the reaction Al(N(CH3)3)* → Al* + N(CH3)3* on Al/Ru-terminated RuAl(110) was studied in harmonic transition-state theory on r²SCAN+rVV10//rev-vdW-DF2 (remark: the same calculation in rev-vdW-DF2 missed its lab check on barriers; the slab's lower magnetic state isn't used), where its log10 of the forward rate constant in s⁻¹ (200 °C) equals 4.3, its log10 of the forward rate constant in s⁻¹ (300 °C) equals 5.9, its log10 of the forward rate constant in s⁻¹ (400 °C) equals 6.9 and its log10 of the backward rate constant in s⁻¹ (300 °C, per site at unit coverages) equals 8.3.
The ligand transfer F* + SiBr4 → Br* + SiFBr3, which hands Br to a top Al atom (originally bonded to 2 O and 2 F) on a-Al₂O₃ with an areal fluorine density of 7.2×10¹⁴ cm⁻² (cell area 1.11 nm²) was studied in RPBE//r²SCAN+rVV10 (remark: not checked against measurements; one patch of a glass that a learned potential made; the surface is metastable, as it has a lower form), where its adsorption energy before reaction (negative if bound) equals 0.19 eV, its reaction energy (from the separated reactants to the separated products) equals -0.14 eV, its reaction energy (from the separated reactants to the adsorbed products, before desorption) equals 0.11 eV and its desorption energy of the gaseous product equals -0.25 eV.
Within HSE06 on r²SCAN geometries, an O atom (bonded to 2 In and 2 Zn; 3.25 Å from the defect) at an O vacancy (charge +2; the missing O was bonded to 1 In and 2 Zn; nearest metals Zn at 2.0 Å, In at 2.1 Å, Zn at 2.4 Å, Zn at 3.4 Å and Zn at 3.4 Å) in amorphous indium-zinc oxide (1:1 In:Zn) (remark: such values missed their lab check; a learned potential made the glass; includes a lasting rearrangement of the glass) is found to have a quadrupole coupling C_Q of ¹⁷O of 0.74 MHz.
the aqueous-phase reaction of F⁻ with SiH₂(SiH₃)-SiH₃ (Si cluster model) that breaks the Si-Si bond (no added explicit waters, c(etchant) = 1 mol dm⁻³, via an associative pathway) was studied in DLPNO-CCSD(T)/CBS//B3LYP-D4 plus ωB97M-V/SMD solvation (remark: this method missed its lab check; with so few waters the separated reactants lie too high, so the etchant seems too reactive), where its Gibbs energy of the intermediate relative to the separated reactants (adduct, 25 °C) equals -22.1 kJ/mol and its Gibbs energy of the product complex relative to the separated reactants (25 °C) equals 19.3 kJ/mol.
Within LDA on r²SCAN+rVV10 geometries, the W/o-Hf₀.₅Zr₀.₅O₂/W stack in short circuit ((001)-oriented Pca2_1 film, (110)-oriented metal) (8 cation planes thick, ordered alloy, bcc W strained to fit the film, abrupt single-domain model, polarization relative to cubic fluorite, Pt replacing the metal in the top electrode's first plane) (remark: not checked against measurements; an electrode reconstructed) is found to have a difference between the polarities in the two interfaces' mean electron barrier (polarized up minus down) of 0.26 eV and an energy difference between the polarities (polarized up minus down) of -1.15 J/m².
the pre-reaction adduct of Zr(N(CH₃)₂)4 and CH₃OH on the gas-phase protolysis path yielding Zr(N(CH₃)₂)3(CH₃O) + HN(CH₃)₂ (spin-zero state) was studied in r²SCAN-D4//ωB97X-D3(BJ) (remark: not checked against measurements), where its enthalpy at 298 K relative to the separated reactants equals -40.0 kJ/mol.
wurtzite-type GaN with strontium substituted on 8.33% and tin on 8.33% of the cation sites (0 GPa, Ga₄₀Sr₄Sn₄N₄₈ quasirandom supercell, single configuration) was studied in r2SCAN (remark: the same calculation in r2SCAN+rVV10 missed its lab check), where its optical permittivity perpendicular to c equals 5.84 and its optical permittivity along c equals 6.00.
Within r²SCAN ΔSCF, a metal with a share of the trapped electrons at an O vacancy (charge 0) in In-Ga-Zn oxide (amorphous, 1:1:4 metal atomic ratio) (remark: not checked against measurements; a learned potential made the glass) is found to have a core-level Zn 2p binding-energy shift (relative to its element's mean in the defect-free film, mean over 22 sites where that is Zn) of 0.16 eV, a core-level Zn 2p binding-energy shift (relative to its element's mean in the defect-free film, lowest of 22 sites where that is Zn) of -0.19 eV, a core-level Zn 2p binding-energy shift (relative to its element's mean in the defect-free film, highest of 22 sites where that is Zn) of 0.81 eV and a scatter (1σ) of the core-level Zn 2p binding-energy shift (over 22 sites where that is Zn) of 0.27 eV.
antipolar orthorhombic Pbca ZrO₂ (lattice-matched to the polar phase's (011) plane under +1% biaxial strain, in its own preferred orientation by energy) was studied in r2SCAN (remark: not checked against measurements), where its shortest edge of the pseudocubic cell equals 5.044 Å, its middle edge of the pseudocubic cell equals 5.107 Å and its longest edge of the pseudocubic cell equals 5.339 Å.
Interstitial N in zinc-blende GaAs in F-43m (charge 0, C2v symmetry, local vibrational mode: the 3rd highest of 3, mostly of atoms other than the defect's N) was studied in HSE06 at r²SCAN's lattice (remark: may lie within the host's longitudinal optical band), where its harmonic wavenumber (64-site cell, one k-point) equals 295 cm-1.
Within LDA, titanium-doped Hf₀.₅Zr₀.₅O₂, antipolar orthorhombic phase (Pbca), dopant concentration 12.5% of cation sites (Hf₁₄Zr₁₄Ti₄O₆₄ SQS supercell, one configuration, matched to the polar phase's (001) plane at +2% biaxial strain, own lowest-energy orientation) (remark: not checked against measurements) is found to have an energy relative to the polar Pca21 film of -16.3 meV per formula unit.
A Hf atom (bonded to 6 O at 1.96 to 2.81 Å and 1 H at 1.99 Å; bonded to the added H; 1.2 Å into the orthorhombic Hf0.5Zr0.5O2 from the interface) at an O vacancy with added 2 H (charge +2; 0.7 Å into the amorphous SiO2 from the interface) in a stack of orthorhombic-phase (100) Hf₀.₅Zr₀.₅O₂ on top of a-SiO₂ was studied in PBEsol ΔSCF on HSE06 geometries (remark: atoms' shifts narrowly missed their lab check; one small model of the interface; the alloy is an ordered stand-in; includes a wider rearrangement of the stack; the frozen core made Hf's shifts 21% too large in test molecules), where its core-level Hf 4f binding-energy shift (relative to the mean line inside the orthorhombic Hf0.5Zr0.5O2 without the defect) equals 0.13 eV, its initial-state part of the Hf 4f shift (relative to the mean line inside the orthorhombic Hf0.5Zr0.5O2 without the defect) equals 0.08 eV and its final-state (screening) part of the Hf 4f shift (relative to the mean line inside the orthorhombic Hf0.5Zr0.5O2 without the defect) equals 0.05 eV.
the reaction SiBr2CH3* → CH3* + SiBr2* on Mo/Si-terminated tetragonal MoSi2(110) was studied in harmonic transition-state theory on optB88-vdW//rev-vdW-DF2 (remark: the same calculation in rev-vdW-DF2 missed its lab check on barriers), where its log10 of the forward rate constant in s⁻¹ (200 °C) equals -3.9, its log10 of the forward rate constant in s⁻¹ (300 °C) equals -1.1, its log10 of the forward rate constant in s⁻¹ (400 °C) equals 0.9 and its log10 of the backward rate constant in s⁻¹ (300 °C, per site at unit coverages) equals 3.7.
Within r2SCAN, an O atom (bonded to 2 Ga and 1 Zn; 2.69 Å from the defect) at an O vacancy holding one H (charge +1; as H on metal; the missing O was bonded to 1 In and 2 Ga; nearest metals Ga at 1.6 Å, Ga at 2.8 Å, In at 2.8 Å, In at 2.9 Å and Zn at 3.2 Å) in In-Ga-Zn oxide (amorphous, 1:2:1 metal atomic ratio) (remark: not checked against measurements; a learned potential made the glass; without the cell's charged background, about 0.2 eV higher per unit of positive charge; with the core hole its sign may differ) is found to have an initial-state O 1s binding-energy shift (relative to its element's mean in the defect-free film) of -0.01 eV and an initial-state O 1s binding-energy shift (relative to the same atom without the defect) of -0.01 eV.
A Ga atom (bonded to 4 O; 2.09 Å from the defect) at an O vacancy with one H 4.0 Å away (charge +1; as H on metal; the missing O was bonded to 3 Ga; the metals nearest to the vacant site are Ga at 1.7 Å, Ga at 2.1 Å, Ga at 2.4 Å, Ga at 3.0 Å and Ga at 3.4 Å) in amorphous gallium-zinc oxide (5:1 Ga:Zn) was studied in r2SCAN (remark: such values missed their lab check; a learned potential made the glass; includes a lasting rearrangement of the glass), where its quadrupole coupling C_Q of ⁷¹Ga equals 17.0 MHz and its field-gradient asymmetry η equals 0.33.
Within RPBE on rescaled r²SCAN geometries, the V_C–B complex in orthorhombic Mo₂C in Pbcn, orthorhombic (B uptake from B₂H₆ with H₂ evolution, at a site bordered by 6 Mo, counting the cost of creating the vacancy by moving one C to its elemental phase) (remark: not checked against measurements) is found to have a solution energy (without zero-point energy) of 0.10 eV and a solution energy (with zero-point energy from r2SCAN) of -0.20 eV.
Within r2SCAN, O vacancy with added F near the amorphous HfO₂/amorphous Al₂O₃ interface (z = 5.0 Å into amorphous Al₂O₃, with z = 0 at interface 1) (remark: one site in one model; not checked against measurements) is found to have a binding energy (positive if bound) relative to interstitial F 5.5 Å into the amorphous Al2O3 (Fermi level at the CBM of amorphous HfO2) of -1.01 eV.
Within r²SCAN ΔSCF on r²SCAN+rVV10 geometries, a surface Hf atom (bonded to 6 O, and to O of the adsorbate; 1.9 Å below the adsorbate-free surface's top heavy atom) beside the adsorbed product of the step O-H* + Ti(OiPr)4 → O-Ti(OiPr)3* + iPrOH on hydroxylated monoclinic (1̄11) HfO₂ with surface densities of 2.3 × 10¹⁴ cm⁻² terminal OH, 2.3 × 10¹⁴ cm⁻² bridging OH and 2.3 × 10¹⁴ cm⁻² H₂O (at a coverage of 0.76/nm²) (remark: its lab check passed, but had no case like this; its calibration, in a metal, may not carry over; the product may have lower forms; less sure for a transition metal in a compound) is found to have a core-level Hf 4f7/2 binding energy (from the vacuum level of the adsorbate-free surface, calibrated to one measured line) of 20.93 eV.
Li at the Ga position paired with Fe at the Ga position (Li_Ga–Fe_Ga) in monoclinic Ga₂O₃ (charge +1, spin 3, on the Ga site with 4 O at a mean 1.84 Å and the Ga site with 6 O at a mean 2.00 Å, about C1 symmetry, nucleus: Li with 4 O at 1.85 to 1.96 Å, part of the defect, 3.32 Å from the atom with the most spin) was studied in DD-PBE0 on HSE06 geometries, where its isotropic ⁷Li hyperfine coupling a equals -0.78 MHz, its axial ⁷Li hyperfine coupling b (A∥ = a + 2b) equals 0.49 MHz, its quadrupole coupling eQVzz/h of ⁷Li equals 0.18 MHz and its net spin on the atom (in its Voronoi cell) equals -0.003 electrons.
La on Al's site in a stack of amorphous Al2O3 between Ru(0001) electrodes (4.1 Å from the electrode's outer plane at interface 1, in the amorphous Al2O3, at a site bonded to 5 O, 10.5×10¹³ per cm²) was studied in r2SCAN (remark: one site in one model; the defect moves or rebonds away from this site; not checked against measurements), where its formation energy at the electrode's Fermi level (against double hcp La and fcc Al) equals -1.24 eV.
layered hexagonal Al₀.₇₅Sc₀.₂₅N held planar, containing substitutional oxygen on 6.25% of anion sites compensated by vacancies on 2.08% of cation sites (in-plane lattice fixed to that of wurtzite (0001) at 0% biaxial strain, one Al₃₅Sc₁₂N₄₅O₃ special quasirandom structure) was studied in PBEsol (remark: not checked against measurements), where its energy relative to the wurtzite film equals 241.7 meV per formula unit.
Within PBEsol, the band of the Si-O stretch of O bonded to Hf and Si (mixed with the Hf-O stretch of O bonded to Hf and Si; one mode per cell) at the reacting site after the step O-Hf(NEtMe)(OH)2* + H2O → O-Hf(OH)3* + HNEtMe (earlier: Hf(NEtMe)4 binds at O-H and loses NEtMe as HNEtMe, then H2O replaces the grafted group's NEtMe with OH, releasing HNEtMe (twice)) on α-cristobalite SiO2(101) with 4.9 single silanols per nm² (1.6 nm² cell) (remark: not checked against measurements; the product may have lower forms; rough, from few k-points) is found to have an infrared intensity (per cell, summed over both in-plane directions) of 110 km/mol.
Intact adsorbed MoF6 on clean (101̄0) surface of GaN (at a coverage of 1.01/nm²) was studied in r²SCAN on r²SCAN+rVV10 geometries, where its shift of the vacuum level by the adsorbate (relative to the adsorbate-free surface) equals 0.96 eV.
CH₃OH adsorbate on Ru(0001) predosed with 2.9 tmm per square nanometre (1.02 nm² cell, tmm: trimethylenemethane) was studied in optB88-vdW//rev-vdW-DF2 (remark: the same calculation in rev-vdW-DF2 missed its lab check on clean surfaces), where its adsorption energy (negative if bound) equals -0.33 eV.